Task: estimate the r2SCAN-L result for Rh₇Sn (Fm3̄m).
Answer: ΔEf -0.12 eV/atom

Q: What does LDA give for ScLaRu₂Sn₂ (P4mm)?
A: The ΔEf is -0.52 eV/atom.